{"formula": "a shorted capacitor of polar (Pca21) Hf0.5Zr0.5O2 (111) between Ru(0001) electrodes", "case": "6 cation planes thick, ordered alloy, hcp Ru strained to fit the film, abrupt single-domain model, polarization counted from cubic fluorite, with 1/2 O added for each outermost cation at its top interface, polarized away from the top interface", "xc": "r²SCAN+rVV10", "remark": "not checked against measurements", "electric field across the film thickness (negative when opposing the polarisation) [MV/cm]": -1.8}
{"formula": "the gas-phase dissociation ReO3Cl⁻ → ReO3 + Cl⁻", "xc": "ωB97M-V//ωB97X-D3(BJ)", "remark": "not checked against measurements", "ΔE_diss(0 K) [eV]": 2.58}
{"formula": "melt-quenched amorphous InGaZnO4 (quench rate 3 K/ps)", "case": "Ga atom (bonded to 4 O; 2.90 Å from the defect) at an O vacancy holding one H (charge -1; as H on metal; the missing O was bonded to 2 In, 1 Ga and 1 Zn; nearest metals Zn at 1.7 Å, Ga at 1.7 Å, In at 2.0 Å, In at 2.3 Å and Zn at 3.2 Å)", "xc": "LAK on r²SCAN geometries", "remark": "such values missed their lab check; a learned potential made the glass; it may ionize in a larger cell; metals trap two of the electrons, and in HSE06 such forms are almost never as stable as charge +1", "⁷¹Ga C_Q [MHz]": -18.6}
{"formula": "Si–O bond cleavage in SiF3-OSiH3 (a cluster model of SiO2) by H3PO4 together with H3O⁺ in aqueous solution", "case": "extra explicit H2O: 3, etchant: 1 mol/L, preassociated, mechanism: associative", "xc": "PBE0-D3(BJ)/SMD//B3LYP-D4", "remark": "this method missed its lab check", "ΔGRC relative to isolated reactants (T = 25 °C) [kJ/mol]": 26.4, "G_rel of the 1st TS (forming Si–O bond, 25 °C, zero at separated reactants) [kJ/mol]": 37.2, "G(first intermediate, adduct) − G(separated reactants) at 25 °C [kJ/mol]": 17.6, "G_rel of the 2nd TS (H transfer, 25 °C, reference: reactants at infinite separation) [kJ/mol]": 34.1, "Gibbs energy ΔG of the 2nd intermediate (addition complex) relative to the infinitely separated reactants at 25 °C [kJ/mol]": 33.3, "free energy of the product complex with respect to the isolated reactants at 25 °C [kJ/mol]": 28.8}